Calculated properties

crystal & symmetry & case & functional & remark & result \\
\hline
SiH3SiH2 adsorbed on Co/Si-terminated CoSi2(110) & - & - & rev-vdW-DF2 & a bond is so stretched that an adsorbate may be little more than its pieces & minimum Si-Si bond length between adsorbate and surface 2.34 angstrom; minimum bond length from adsorbed-species silicon to surface cobalt 2.34 angstrom; minimum bond length from adsorbed-species hydrogen to surface cobalt 1.53 angstrom; longest silicon-hydrogen bond length in the adsorbate 1.75 angstrom; intra-adsorbate Si–Si bond length 2.41 angstrom \\
B2 OsAl & - & (110) surface orientation, [001] transport direction, no grain boundaries, purely diffuse surface scattering & r2SCAN + a Boltzmann size-effect model & not checked against measurements; its bulk resistivity comes from a calculation that missed its lab check & electrical resistivity at T = 295 K for a square cross-section interconnect line with 5 nm width 13.9 μΩ·cm; electrical resistivity at T = 295 K for a square cross-section interconnect line with 10 nm width 10.1 μΩ·cm; electrical resistivity at T = 295 K for a square cross-section interconnect line with 20 nm width 8.24 μΩ·cm \\
amorphous phase of Si4O5N2 & - & one NO molecule & rev-vdW-DF2 on r2SCAN+rVV10 geometries & not checked against measurements; a learned potential made the glass; the search can miss sites where the gas takes an electron or reacts & energy barrier for permeation from the gas phase to the highest saddle point on the most favourable path through the glass, median across 5 simulation cells 1.31 eV \\
clean GaAs(110) & - & neutral Sb atom on As's site, 1.35 nm² cell & RPBE//r2SCAN+rVV10 & r2SCAN+rVV10 missed its lab check & energy change on moving the atom from the sixth layer to the top layer -0.41 eV; E_seg (layer 6 → layer 2), negative if favorable -0.08 eV; subsurface segregation energy from layer 6 to layer 3, negative if favored -0.10 eV; segregation energy to the 4th atomic layer from the 6th (negative = energetically favored) -0.01 eV \\
phosphosilicate glass (PSG) with P:Si = 1:8 (Si32P4O74 model) & - & one H2 molecule & r2SCAN on r2SCAN+rVV10 geometries & not checked against measurements; the glass is a bond-switching model & incorporation energy at the lowest-energy site (relative to the isolated gas species, negative if bound, median of 5 supercells) -0.04 eV \\
β-Si3N4 (0001) facet functionalized with NH2 at 6.0/nm² and NH at 6.0/nm² & - & surface N atom (bonded to 2 H and Si, and to Ru of the adsorbate; donating an H bond to N; 0.1 Å above the adsorbate-free surface's top heavy atom) beside the adsorbed product of the step Ru(chd)(CO)3 → Ru(chd)(CO)2* + CO (chd = 1,3-cyclohexadiene), areal coverage of 0.67 per square nanometer & r2SCAN on r2SCAN+rVV10 geometries & the product may have lower forms & ground-state Bader charge of N -1.54 e; Q_Bader of N (final state, incl. core-hole charge) -1.43 e \\
GeSi3 & P-4m2 & Pt on Si's site, an ordered alloy, on the 1c site with 4 Si neighbours at a mean 2.36 Å & HSE06 hybrid DFT & this method missed its lab check on levels & emission FWHM at 300 K for hole capture in charge state -1 0.21 eV \\
cubic NiP2 & - & after r2SCAN structural relaxation & PBEsol + Boltzmann transport with a constant mean free path & the same calculation in r2SCAN missed its lab check; it has a gap, or nearly one, in some functional, so may be no metal & ordinary R_H (295 K, B → 0) 65.9 ×10⁻¹⁰ m³/C \\
reaction H2* + O* → OH* + H* on Si-terminated hexagonal MoSi2(10-11) & - & - & optB88-vdW//rev-vdW-DF2 & not checked against measurements & energy of reaction with all species adsorbed separately -0.47 eV \\
anatase (TiO2) & - & sodium interstitial (Na_i) & DD-RSH-CAM & a lower state may be missing; this method missed its lab check & highest stable defect charge state 1 e; lowest stable charge state 0.00 e \\
decomposition of surface-bound MoOF to surface-bound MoO and fluorine adatom on Mo(321) & - & - & harmonic transition-state theory on RPBE//rev-vdW-DF2 & - & log10(k_f/s⁻¹) at 200 °C 8.2; log10(k_f/s⁻¹) at 300 °C 9.0; log10(k_f/s⁻¹) at 400 °C 9.6; lg(k_rev/s⁻¹) at 300 °C, site-normalised, unit coverages 3.8 \\
the reaction cyclo[CCHCHCHCH]* → CHCHCHCHC* on W(110) & - & - & harmonic transition-state theory on optB88-vdW//rev-vdW-DF2 & the same calculation in rev-vdW-DF2 missed its lab check on barriers & log10(k_f/s⁻¹) at 200 °C 9.2; log10(k_f/s⁻¹) at 300 °C 9.9; log10(k_f/s⁻¹) at 400 °C 10.4; log10 of the reverse rate coefficient in s⁻¹ at 300 °C 0.4 \\
Si dangling bond (backed by two Si and one O) with added OH near the interface of HfO2 on Si(001) & - & 0.5 Å beneath the top (001) surface of Si in contact with HfO2, interface 1 & HSE06 hybrid DFT & one site in one model; the site was built around H, so may be tight; a lower structure may be missing; not checked against measurements & OH binding energy (positive = bound) vs. the free radical, charge state 0 before and after 5.17 eV; binding energy (positive if bound) relative to a free OH radical (Fermi level at the VBM of Si) 4.88 eV; binding energy (positive if bound) relative to a free OH radical (Fermi level at mid-gap of Si) 5.17 eV; binding energy (positive if bound) relative to a free OH radical (Fermi level at the CBM of Si) 5.07 eV \\
clean Si(001)-(2×1) with one As atom in the nearest equivalent top-layer site not bonded to the reaction site & - & reaction BH3(g) → BH2* + H* (dissociative adsorption) at the two atoms of one dimer (bare Si and bare Si), A = 2.36 nm² per surface cell & RPBE//r2SCAN+rVV10 & r2SCAN+rVV10 missed its lab check on barriers & activation energy from the adsorbed state 0.06 eV; TS energy vs. separated reactants -1.62 eV; energy barrier of the reverse step 0.06 eV \\
amorphous InGaZnO4 with a low mass density of 5.24 g cm⁻³ & - & Ga atom (neighbours O at 1.80, 1.81, 1.87 and 1.94 Å; nearest metal Zn at 2.84 Å), melt-quench model no. 1, without defects & r2SCAN meta-GGA & not checked against measurements; a learned potential made the glass & Ga 1s binding energy shift in the initial-state approximation, relative to the Ga mean in the pristine film 0.19 eV \\
gas-phase reaction Ti(OMe)3(OSiMe3) → Ti(OMe)3 + OSiMe3 & - & - & a collision-limit estimate on r2SCAN-D4//PBE0-D3(BJ) & not checked against measurements & upper limit of log10 k∞ (k∞ in s⁻¹) at 200 °C -31.1; upper limit of log10 k∞ (k∞ in s⁻¹) at 300 °C -22.0; upper limit of log10 k∞ (k∞ in s⁻¹) at 400 °C -15.5 \\
OsSi & Pm-3m & Si vacancy & RPBE & the same calculation in r2SCAN missed its lab check on diffusion in compounds & effective defect formation energy in the stoichiometric compound at 300 °C 0.97 eV \\
acac-release step SiH2OC(CH3)(CHC(CH3)(O))* ⟶ acac* + SiH2* at the Ir(211) surface & - & acac: acetylacetonate & harmonic transition-state theory on optB88-vdW//rev-vdW-DF2 & the same calculation in rev-vdW-DF2 missed its lab check on barriers; the saddle has no imaginary mode on a rigid slab; the barrier may be too low, as DFT didn't follow the whole path & lg(k_rev/s⁻¹) at 300 °C, site-normalised, unit coverages 5.4 \\
an isolated pair of neutral Se and Ir atoms & - & lowest electronic state found, head-on collision, by centre-of-mass energy & scalar-relativistic ωB97M-V & not checked against measurements; lacks spin-orbit coupling, which matters here & distance of closest approach r_0 at E = 1 eV 1.750 angstrom; distance of closest approach r_0 at E = 3 eV 1.691 angstrom; distance of closest approach r_0 at E = 10 eV 1.563 angstrom; distance of closest approach r_0 at E = 30 eV 1.387 angstrom; distance of closest approach r_0 at E = 100 eV 1.151 angstrom \\
adsorbate-free wurtzite ZnO(10-10) & - & top Zn atom (originally bonded to 3 O) carrying 2 Cl and 2 CO (the surface has 2 H on its O atoms), surface area of 1.34 nm² per cell & r2SCAN+rVV10 & a state may be metastable & net Bader charge on the Zn atom 1.25 e; total Bader charge on the ligands -1.25 e; outward displacement of the Zn atom 2.13 angstrom; smallest bond length linking the zinc atom to the surface 1.90 angstrom; no. of Zn-surface bonds left 1 \\
isolated Rh atom on suspended defect-free graphene, strained 6% biaxially in tension & - & where the adatom comes to rest & r2SCAN+rVV10 & - & Bader charge of Rh 0.39 e; Hirshfeld magnetic moment of Rh 0.86 μB; N↑ − N↓ 1 μB; closest Rh–C distance 2.26 angstrom \\
W(CO)6 on a Si(100)-(2×1) slab whose dimer atoms each carry one H & - & coverage 0.85 × 10¹⁴ cm⁻², molecular state & r2SCAN+rVV10 & - & net charge of the adsorbed species by Bader partitioning -0.05 e; E_vac(after adsorption) − E_vac(before adsorption) -0.02 eV \\
surface reaction OH(ads) → H(ads) + O(ads) on Si-terminated C49-phase TiSi2(021) (a < c < b setting) & - & - & harmonic transition-state theory on r2SCAN+rVV10//rev-vdW-DF2 & the same calculation in rev-vdW-DF2 missed its lab check on barriers & log10(k_f/s⁻¹) at 200 °C 3.7; log10(k_f/s⁻¹) at 300 °C 5.3; log10(k_f/s⁻¹) at 400 °C 6.4; lg(k_rev/s⁻¹) at 300 °C, site-normalised, unit coverages 1.7 \\
clean NiSi(010) surface (indexed in Pnma with b as the shortest axis) & - & F atom (bonded to Si of the surface; one of 2 alike) of reacted octafluorocyclobutane (split into C4F6 (with no bond to the surface) and 2 × F (on Si)), areal coverage of 0.89 per square nanometer & r2SCAN on r2SCAN+rVV10 geometries & the thin slab distorts; the surface is metastable, as it has a lower form; other products may be lower & ground-state Bader charge of F -0.86 e; Q_Bader of F (final state, incl. core-hole charge) -0.08 e; adsorbate Bader electron gain in the core-hole state (overstates charge transfer) 0.26 \\